[DFT-PBE] Ag (Fm-3m, No. 225): density of states within about 0.2 eV of the Fermi level = 0.254 states/eV per atom, mean Fermi velocity = 14.69 10⁵ m/s
[DFT-r2SCAN] Ni3CuSn2 (P-6m2, No. 187), (11-20) surface plane, film thickness 8.6 Å: density of states within about 0.2 eV of the Fermi level = 0.572 states/eV per atom
[PBE+D3(BJ)] CuSe (P4/nmm, No. 129), isolated sheet, 3 ML: density of states within about 0.2 eV of the Fermi level = 0.692 states/eV per atom
[rSCAN] rocksalt ZrN, (001) surface plane, film thickness 11.5 Å: density of states within about 0.2 eV of the Fermi level = 0.337 states/eV per atom
[WC] ordered MoAs0.5P0.5 (Pmn21, No. 31), (100) surface plane, film thickness 9.8 Å: density of states within about 0.2 eV of the Fermi level = 0.629 states/eV per atom
[r²SCAN+SOC] ZrPtGe2 (Pmn21, No. 31), (010) surface plane, film thickness 6.2 Å: density of states within about 0.2 eV of the Fermi level = 0.528 states/eV per atom
[WC] TiCuSb (P63/mmc, No. 194), (11-20) surface plane, film thickness 9.0 Å: density of states within about 0.2 eV of the Fermi level = 1.086 states/eV per atom
[r²SCAN+D3(BJ)-ATM] delta-HfN, (001) surface plane, film thickness 18.2 Å: density of states within about 0.2 eV of the Fermi level = 0.287 states/eV per atom
[DFT-PBEsol] B1 InN, (110) surface plane, film thickness 11.5 Å: density of states within about 0.2 eV of the Fermi level = 0.171 states/eV per atom
[DFT-PBEsol] D022 TiAl3, (100) surface plane, film thickness 9.5 Å: density of states within about 0.2 eV of the Fermi level = 0.707 states/eV per atom
[rev-vdW-DF2] Tl3Pb (P63/mmc, No. 194), (0001) surface plane, film thickness 11.2 Å (remark: doubtful): density of states within about 0.2 eV of the Fermi level = 0.480 states/eV per atom
[r²SCAN+SOC] ThRh2Si2 (I4/mmm, No. 139), (100) surface plane, film thickness 6.1 Å: density of states within about 0.2 eV of the Fermi level = 0.728 states/eV per atom